Calculations on a S substitutional on O (S(O)) in Y2AuP2O in C2/m (1 in 6) with HSE12 (remark: doubtful: the average over energy may be far from the value at the Fermi level itself, and can even change the other way) yield a D(E) averaged from about 0.4 eV below to about 0.4 eV above EF of 0.025 states/eV per atom. With GAM, we obtain for Ge3Si2C in P3m1 a D(E) averaged from about 0.2 eV below to about 0.2 eV above EF of 0.077 states/eV per atom. Calculations on the neutral Ti self-interstitial (Ti(i)) in TiSnPtS6 in Cm (27-atom cell) with r2SCAN+rVV10 yield a calculated largest energy gap near the Fermi level of 0.804 eV and a calculated HOMO-LUMO energy gap ΔEHL of 0.192 eV. With DFT-HSE06, we obtain for the (100) surface of Ba2InO3Br in P4/nmm (8.5 Å film) a γ_surf of 0.61 J/m2. With rMS-RPBEl, we obtain for SrPt2SnAs in P21/m a D(E) averaged from about 0.2 eV below to about 0.2 eV above EF of 0.446 states/eV per atom. Calculations on Ir2SbAsS2 in P21 with DFT-r2SCAN yield a hole effective mass (harmonic mean over directions) of 0.508 m0 and an enthalpy of mixing ΔH_mix from the P213 end members IrSbS and IrAsS of 33.55 meV atom⁻¹. With SCAN, we obtain for In3Ga3Al4P6Sb4 in Cm (remark: doubtful: it includes the strain energy of another functional's geometry) a formation energy of -0.29 eV/atom. With r2SCAN+D3(BJ), we obtain for neutral Sn on the Te site (Sn(Te)) (site 4 of 5) in Zr4SnSe5Te5 in P3m1 (45-atom cell) an average outward breathing displacement of the defect's nearest neighbours of 0.018 Å and a maximum host-atom displacement Δr_max of 0.040 Å. With PET-OMAD-S (machine-learned potential), we obtain for Y2Ru4BCP2 in C2/m a compression modulus of 192 GPa. Calculations on a neutral vacant In site (Va(In)) (site 3 of 3) in ordered Sc0.625In0.375N in Pmmm (32-atom cell) with DFT-HSE06 (remark: doubtful: the moment doesn't fit the electron count, so bands are partly filled on this k-mesh) yield a calculated largest energy gap near the Fermi level of 1.537 eV, a calculated HOMO-LUMO energy gap ΔEHL of 0.000 eV, a total spin magnetic moment of the cell of 0.500 μ_B and a maximum site-projected spin moment of 0.075 μ_B. With SevenNet-l3i5 (machine-learned potential), we obtain for WCrO4 in Cmmm (remark: not the ground state; doubtful: it relaxed to a cell whose proportions differ from the given one's by over 8%) an average volume per atom of 11.3 Å³/atom. With vdW-DF, we obtain for Sr2VInAl2S8 in P-42m a total magnetic moment per atom of 0.14 μB per atom. With TM, we obtain for CoNiSi in Pnma a D(E) averaged from about 0.4 eV below to about 0.4 eV above EF of 0.798 states/eV per atom. With DFT-PBEsol, we obtain for the NiBi2 (110) surface in Pa-3 (9.2 Å film) a WF of 4.08 eV. With DFT (LDA), we obtain for La2Fe4AsPN2 in Amm2 (remark: doubtful: it includes the strain energy of another functional's geometry) a formation energy of -0.84 eV/atom. Calculations on a slab cut parallel to the (100) plane of ScMnSi (about 8 Å thick (on the ordered crystal's own axes), with Fe for the outermost Mn) with DFT-HSE06 (remark: doubtful) yield a WF of 3.56 eV.